Calculated properties

We ran r2SCAN meta-GGA on pyrochlore Dy2Tc2O7 and found that its phonon free energy at 50 K is 64 meV atom⁻¹, its phonon free energy at 100 K is 62 meV atom⁻¹, its phonon free energy at 200 K is 53 meV atom⁻¹, its phonon free energy at 298 K is 35 meV atom⁻¹, its phonon free energy at 600 K is -54 meV atom⁻¹ and its phonon free energy at 1000 K is -228 meV atom⁻¹.
When trigonal BaBiAsO6 in No. 149 is calculated with r2SCAN meta-GGA, the phonon free energy at 50 K is 65 meV atom⁻¹, the phonon free energy at 100 K is 63 meV atom⁻¹, the phonon free energy at 200 K is 52 meV atom⁻¹, the phonon free energy at 298 K is 33 meV atom⁻¹, the phonon free energy at 600 K is -59 meV atom⁻¹ and the phonon free energy at 1000 K is -237 meV atom⁻¹.
When monoclinic KAu(NO3)4 in No. 14 is calculated with r2SCAN meta-GGA, the phonon free energy at 50 K is 99 meV atom⁻¹, the phonon free energy at 100 K is 96 meV atom⁻¹, the phonon free energy at 200 K is 81 meV atom⁻¹, the phonon free energy at 298 K is 61 meV atom⁻¹, the phonon free energy at 600 K is -33 meV atom⁻¹ and the phonon free energy at 1000 K is -206 meV atom⁻¹.
We ran r2SCAN meta-GGA on TlSCN in Pbcm and found that its phonon free energy at 50 K is 66 meV atom⁻¹, its phonon free energy at 100 K is 59 meV atom⁻¹, its phonon free energy at 200 K is 32 meV atom⁻¹, its phonon free energy at 298 K is -3 meV atom⁻¹, its phonon free energy at 600 K is -147 meV atom⁻¹ and its phonon free energy at 1000 K is -392 meV atom⁻¹.
When monoclinic Rb2PbPuSe4 in No. 10 is calculated with r2SCAN+rVV10, the phonon free energy at 50 K is 17 meV atom⁻¹, the phonon free energy at 100 K is 9 meV atom⁻¹, the phonon free energy at 200 K is -22 meV atom⁻¹, the phonon free energy at 298 K is -65 meV atom⁻¹, the phonon free energy at 600 K is -240 meV atom⁻¹ and the phonon free energy at 1000 K is -532 meV atom⁻¹.
When BaMnPF in P4/nmm is calculated with r2SCAN meta-GGA, the phonon free energy at 50 K is 34 meV atom⁻¹, the phonon free energy at 100 K is 31 meV atom⁻¹, the phonon free energy at 200 K is 14 meV atom⁻¹, the phonon free energy at 298 K is -13 meV atom⁻¹, the phonon free energy at 600 K is -140 meV atom⁻¹ and the phonon free energy at 1000 K is -367 meV atom⁻¹.
We ran r2SCAN meta-GGA on hexagonal Ba3MgRh2O9 in No. 194 and found that its phonon free energy at 50 K is 56 meV atom⁻¹, its phonon free energy at 100 K is 54 meV atom⁻¹, its phonon free energy at 200 K is 42 meV atom⁻¹, its phonon free energy at 298 K is 22 meV atom⁻¹, its phonon free energy at 600 K is -77 meV atom⁻¹ and its phonon free energy at 1000 K is -265 meV atom⁻¹.
When orthorhombic RbErZnTe3 in No. 63 is calculated with r2SCAN+rVV10, the phonon free energy at 50 K is 17 meV atom⁻¹, the phonon free energy at 100 K is 9 meV atom⁻¹, the phonon free energy at 200 K is -22 meV atom⁻¹, the phonon free energy at 298 K is -65 meV atom⁻¹, the phonon free energy at 600 K is -241 meV atom⁻¹ and the phonon free energy at 1000 K is -534 meV atom⁻¹.
When BaNiP2O7 in P-1 is calculated with r2SCAN+U, the phonon free energy at 50 K is 88 meV atom⁻¹, the phonon free energy at 100 K is 86 meV atom⁻¹, the phonon free energy at 200 K is 77 meV atom⁻¹, the phonon free energy at 298 K is 61 meV atom⁻¹, the phonon free energy at 600 K is -18 meV atom⁻¹ and the phonon free energy at 1000 K is -176 meV atom⁻¹.
We ran r2SCAN+rVV10 on monoclinic LiOH·H2O in No. 12 and found that its phonon free energy at 50 K is 191 meV atom⁻¹, its phonon free energy at 100 K is 190 meV atom⁻¹, its phonon free energy at 200 K is 186 meV atom⁻¹, its phonon free energy at 298 K is 176 meV atom⁻¹, its phonon free energy at 600 K is 124 meV atom⁻¹ and its phonon free energy at 1000 K is 14 meV atom⁻¹.
When GeRuTe in P21/c is calculated with r2SCAN meta-GGA, the phonon free energy at 50 K is 32 meV atom⁻¹, the phonon free energy at 100 K is 29 meV atom⁻¹, the phonon free energy at 200 K is 13 meV atom⁻¹, the phonon free energy at 298 K is -15 meV atom⁻¹, the phonon free energy at 600 K is -143 meV atom⁻¹ and the phonon free energy at 1000 K is -371 meV atom⁻¹.
We ran r2SCAN meta-GGA on CaAu2 in Imma and found that its phonon free energy at 50 K is 16 meV atom⁻¹, its phonon free energy at 100 K is 8 meV atom⁻¹, its phonon free energy at 200 K is -24 meV atom⁻¹, its phonon free energy at 298 K is -68 meV atom⁻¹, its phonon free energy at 600 K is -247 meV atom⁻¹ and its phonon free energy at 1000 K is -545 meV atom⁻¹.
We ran r2SCAN meta-GGA on MoO3 in P63 and found that its phonon free energy at 50 K is 77 meV atom⁻¹, its phonon free energy at 100 K is 75 meV atom⁻¹, its phonon free energy at 200 K is 67 meV atom⁻¹, its phonon free energy at 298 K is 52 meV atom⁻¹, its phonon free energy at 600 K is -28 meV atom⁻¹ and its phonon free energy at 1000 K is -187 meV atom⁻¹.
When monoclinic Mn2SnS6 in No. 12 is calculated with r2SCAN+rVV10, the phonon free energy at 50 K is 43 meV atom⁻¹, the phonon free energy at 100 K is 41 meV atom⁻¹, the phonon free energy at 200 K is 28 meV atom⁻¹, the phonon free energy at 298 K is 6 meV atom⁻¹, the phonon free energy at 600 K is -104 meV atom⁻¹ and the phonon free energy at 1000 K is -307 meV atom⁻¹.
We ran r2SCAN meta-GGA on trigonal LaInTeO6 in No. 163 and found that its phonon free energy at 50 K is 65 meV atom⁻¹, its phonon free energy at 100 K is 63 meV atom⁻¹, its phonon free energy at 200 K is 53 meV atom⁻¹, its phonon free energy at 298 K is 35 meV atom⁻¹, its phonon free energy at 600 K is -55 meV atom⁻¹ and its phonon free energy at 1000 K is -230 meV atom⁻¹.
We ran r2SCAN meta-GGA on monoclinic Y2RhSi2 in No. 12 and found that its phonon free energy at 50 K is 37 meV atom⁻¹, its phonon free energy at 100 K is 34 meV atom⁻¹, its phonon free energy at 200 K is 19 meV atom⁻¹, its phonon free energy at 298 K is -7 meV atom⁻¹, its phonon free energy at 600 K is -128 meV atom⁻¹ and its phonon free energy at 1000 K is -347 meV atom⁻¹.
We ran r2SCAN+rVV10 on Ag2CdSnSe2S2 in C2 and found that its phonon free energy at 50 K is 25 meV atom⁻¹, its phonon free energy at 100 K is 17 meV atom⁻¹, its phonon free energy at 200 K is -11 meV atom⁻¹, its phonon free energy at 298 K is -49 meV atom⁻¹, its phonon free energy at 600 K is -211 meV atom⁻¹ and its phonon free energy at 1000 K is -485 meV atom⁻¹.
We ran r2SCAN+U on orthorhombic Mg3Fe2O7 in No. 36 and found that its phonon free energy at 50 K is 69 meV atom⁻¹, its phonon free energy at 100 K is 69 meV atom⁻¹, its phonon free energy at 200 K is 62 meV atom⁻¹, its phonon free energy at 298 K is 49 meV atom⁻¹, its phonon free energy at 600 K is -27 meV atom⁻¹ and its phonon free energy at 1000 K is -183 meV atom⁻¹.
When orthorhombic TiRu7O16 in No. 71 is calculated with r2SCAN meta-GGA, the phonon free energy at 50 K is 73 meV atom⁻¹, the phonon free energy at 100 K is 72 meV atom⁻¹, the phonon free energy at 200 K is 65 meV atom⁻¹, the phonon free energy at 298 K is 52 meV atom⁻¹, the phonon free energy at 600 K is -23 meV atom⁻¹ and the phonon free energy at 1000 K is -178 meV atom⁻¹.
When cubic Y3Al5S12 in No. 230 is calculated with r2SCAN meta-GGA, the phonon free energy at 50 K is 46 meV atom⁻¹, the phonon free energy at 100 K is 44 meV atom⁻¹, the phonon free energy at 200 K is 32 meV atom⁻¹, the phonon free energy at 298 K is 10 meV atom⁻¹, the phonon free energy at 600 K is -96 meV atom⁻¹ and the phonon free energy at 1000 K is -295 meV atom⁻¹.
We ran r2SCAN+U on orthorhombic CaFeGaO4 in No. 63 and found that its phonon free energy at 50 K is 66 meV atom⁻¹, its phonon free energy at 100 K is 64 meV atom⁻¹, its phonon free energy at 200 K is 56 meV atom⁻¹, its phonon free energy at 298 K is 39 meV atom⁻¹, its phonon free energy at 600 K is -46 meV atom⁻¹ and its phonon free energy at 1000 K is -216 meV atom⁻¹.
We ran r2SCAN meta-GGA on tetragonal MgH2 and found that its phonon free energy at 50 K is 141 meV atom⁻¹, its phonon free energy at 100 K is 140 meV atom⁻¹, its phonon free energy at 200 K is 136 meV atom⁻¹, its phonon free energy at 298 K is 128 meV atom⁻¹, its phonon free energy at 600 K is 79 meV atom⁻¹ and its phonon free energy at 1000 K is -28 meV atom⁻¹.
We ran r2SCAN meta-GGA on orthorhombic ErRhSi in No. 62 and found that its phonon free energy at 50 K is 33 meV atom⁻¹, its phonon free energy at 100 K is 29 meV atom⁻¹, its phonon free energy at 200 K is 11 meV atom⁻¹, its phonon free energy at 298 K is -18 meV atom⁻¹, its phonon free energy at 600 K is -150 meV atom⁻¹ and its phonon free energy at 1000 K is -383 meV atom⁻¹.
When orthorhombic Sr3BiO3Cl3 in No. 62 is calculated with r2SCAN meta-GGA, the phonon free energy at 50 K is 38 meV atom⁻¹, the phonon free energy at 100 K is 33 meV atom⁻¹, the phonon free energy at 200 K is 14 meV atom⁻¹, the phonon free energy at 298 K is -15 meV atom⁻¹, the phonon free energy at 600 K is -146 meV atom⁻¹ and the phonon free energy at 1000 K is -378 meV atom⁻¹.